{"formula": "CoNi3B2", "sg": "Fmm2", "xc": "DFT-PBEsol", "ΔE_f [eV per atom]": -0.33}
{"formula": "Cu5FeF8", "sg": "R-3m", "xc": "PBE+U", "ΔE_f [eV per atom]": -1.56}
{"formula": "WSiC2", "sg": "Pm", "xc": "PW91", "remark": "doubtful: it includes the strain energy of another functional's geometry", "ΔE_f [eV per atom]": 0.24}
{"formula": "LaPd2Si", "sg": "R-3m", "xc": "PET-OMat-S (machine-learned potential)", "ΔE_f [eV per atom]": -0.84}
{"formula": "InGaAlP3", "sg": "P3m1", "case": "started as P3m1 (form 1)", "xc": "optB88-vdW", "remark": "doubtful: it includes the strain energy of another functional's geometry", "ΔE_f [eV per atom]": -0.43}
{"formula": "NbWO4", "sg": "I-4m2", "xc": "DFT-PBE", "remark": "doubtful: it includes the strain energy of another functional's geometry", "ΔE_f [eV per atom]": -2.11}
{"formula": "Ba2HfZrO6", "sg": "P4/mmm", "xc": "DFT-PBEsol", "ΔE_f [eV per atom]": -3.47}
{"formula": "stannite Ag2ZnSnTe4", "xc": "MACE-MPA-0 (machine-learned potential)", "ΔE_f [eV per atom]": -0.25}